First-principles data

Calculations on P(Te) in rock-salt gallium telluride (on 1 of 16 sublattice sites) with DFT (LDA) (remark: doubtful: it includes the strain energy of another functional's geometry) yield a substitution energy of 0.6 eV.
Calculations on N(O) (site 2 of 2) in LiLa2AuO2Te2 (P-4m2) (on 1 of 8 sublattice sites) with DFT-HSE06 yield a calculated largest eigenvalue gap in the neighborhood of the Fermi level of 1.877 eV and a calculated electronic gap between occupied and empty levels of 0.000 eV.